Computed values

[Boltzmann equation in r2SCAN+rVV10] chalcopyrite-type zinc germanium phosphide: ratio of coherence conductivity κc to total lattice thermal conductivity κL at 300 K (BTE with the r2SCAN functional) = 0.48 %, ratio of maximum to minimum directional lattice thermal conductivity at 300 K from the Boltzmann transport equation with the r2SCAN functional = 1.04, lattice thermal conductivity along the least conductive direction at 300 K (BTE, r2SCAN) = 42.35 W/(m·K), mean fractional phonon linewidth at T = 300 K from r²SCAN Boltzmann transport calculations = 0.66 %, mean phonon thermal conductivity κph at 300 K calculated using r2SCAN with van der Waals corrections = 43.6 W/(m·K) [experiment: thermal conductivity 36 W/(m K) (chalcopyrite, single crystal)]
[r2SCAN+rVV10] AgZnCl3 (C2/c): mass density = 3.98 g/cm^3, E_compound − E_competing phases = 15 meV/atom, E_coh = 2.87 eV atom⁻¹
[DFT-r2SCAN] GdYCo4B4 (P4/mmm): bulk modulus = 153 GPa
[Boltzmann equation in PET-OMAD, on a structure that the potential relaxed and DFT didn't] ZrS2 (P-3m1), temperature: 300: isotropic average of the lattice thermal conductivity κl at 300 K from MLP-based BTE calculations = 10.88 W/(m·K), highest principal lattice thermal conductivity at 300 K from the Peierls–Boltzmann equation with a machine-learned force field = 15.41 W/(m·K), lowest principal lattice thermal conductivity (LTC) at 300 K from a phonon BTE calculation with a machine learning potential (MLP) = 1.84 W/(m·K), ratio of largest to smallest principal lattice thermal conductivity at 300 K from the phonon Boltzmann equation with a machine-learnt potential = 8.39, average lattice thermal conductivity without isotope scattering at 300 K from the Boltzmann transport equation with a machine-learned interatomic potential = 11.06 W/(m·K), MLIP-predicted mean relative line width of the phonon modes at 300 K from the Peierls-Boltzmann equation = 3.50 % [experiment: thermal conductivity 2.22 W/(m K)]
[DFT-r2SCAN] BaSrHfNbO₆ (F4̄3m): E_form = -3.33 eV atom⁻¹
[DFT-r2SCAN] Heusler Pd2MnGe (Fm-3m), (211) surface: specific surface energy = 1.22 J m-2
[G0W0 with the Wannier-Mott model (from r2SCAN)] CuPt-ordered In₀.₅Ga₀.₅P (R3m) (remark: with the binding by the Wannier-Mott model): calculated optical gap E_opt from G_0W_0 plus the Bethe-Salpeter equation = 1.58 eV, lowest direct exciton energy (G0W0+BSE) = 1.58 eV [experiment: band gap 1.8 eV (CuPt-ordered, 298 K, spontaneously ordered sample, approximate value)]
[r2SCAN+rVV10] TiGeTe₄ (Cmc2₁): LTC in the direction of easiest heat flow at 300 K from the phonon Boltzmann equation at the r2SCAN level = 6.26 W/(m·K)
[DFT-r2SCAN] Mn₆Co₅Ga (Cmmm): mass density = 7.82 g/cm^3, E_compound − E_competing phases = 26 meV/atom, E_coh = 4.01 eV atom⁻¹, total density of states (TDOS) at EF = 0.39 per eV per atom
[DFT-r2SCAN] Li₂Zn₃F₈ (C2/m): LTC in the direction of easiest heat flow at 300 K from the phonon Boltzmann equation at the r2SCAN level = 5.65 W/(m·K)
[r2SCAN+rVV10] monoclinic zinc diarsenide: mass density = 5.19 g/cm^3, E_compound − E_competing phases = -73 meV/atom, E_coh = 2.80 eV atom⁻¹ [experiment: density 5.08 g/cm³]
[DFT-r2SCAN] Mg₆Au (Cmcm), (111) slab: work function Φ = 3.75 eV